First-principles data

HfSi2N4 (R3m), -3% biaxial strain in the (11-20) plane
functional: DFT-PBEsol
lattice constant c: 14.34 Å
density: 7.051 g/cm³
mean distance to the nearest neighbour: 1.846 Å
shortest distance from Hf to its first shell of neighbours: 1.963 Å
longest distance from Hf to its first shell of neighbours: 2.116 Å
strain normal to the (11-20) plane: 3.284 %

FeAsS (P2₁/c), strained +6.75% in shear between [100] and [010]
functional: DFT-PBEsol
mean distance to the nearest neighbour: 2.206 Å
shortest distance from S to its first shell of neighbours: 2.132 Å
longest distance from S to its first shell of neighbours: 2.427 Å